crystal, space group, system, theory, remark, result
LuAlF6, R-3, -, r²SCAN, -, atomic volume 14.2 A^3/atom
hexagonal AuBPt3, P-62m, -, "r2SCAN, from the Fermi surface", -, mean plasma frequency 5.45 eV
YbRh6P4, P-6m2, -, r²SCAN, the magnetic order is undecided, net magnetic moment μ 0.02 μB/atom
tetragonal Ge2LiMg2Pt2, P-4m2, "wavelength: 633, thickness: 10", "PBEsol, from the optical spectrum", -, plasma frequency ω_p of the free electrons 6.39 eV
LiBCl4, I-4, -, GGA-PBEsol, -, E_f -1.29 eV per atom
TaOBr2, Pmmn, -, r2SCAN+rVV10, -, E_f -1.80 eV per atom
Li2IrAl, F-43m, -, GGA-PBEsol, -, bulk resistivity at room temperature 6.3 μΩ cm
BaSnF5, I4/mmm, -, r²SCAN, -, density 4.36 g/cc; energy relative to competing phases 77 meV/atom; E_coh per atom 4.66 eV per atom
A15 AuZr3, -, -, GGA-PBEsol, -, electrical resistivity anisotropy ratio (max/min) 1.00; smallest principal value of the phonon-limited resistivity tensor at room temperature 47.08 μΩ cm; line resistivity at 8 nm linewidth and 300 K (square cross-section) 57.7 μΩ cm; electron mean free time in the Drude model at room temperature 6.7 fs; PBEsol plasma energy 3.94 eV; phonon-limited electrical resistivity at 77 K from the Ziman formula 8.11 μΩ cm
orthorhombic MgSiSr, Pnma, -, r²SCAN, -, atomic volume 25.3 A^3/atom
trigonal Mg2Sb2Sr, P-3m1, -, r2SCAN+rVV10, -, electron effective mass for density of states calculations 1.15 m₀; minimum directional electron effective mass 0.24 m₀; electron effective mass in the heaviest direction 1.45 m₀; vertical energy gap from the conduction band edge to the next band up 1.86 eV; hole DOS mass 1.05 m₀; m_h* along the lightest direction 0.46 m₀
orthorhombic Li2NpS3, Cmmm, -, r²SCAN, -, max. atomic moment 2.92 μB; net magnetization 0.00 T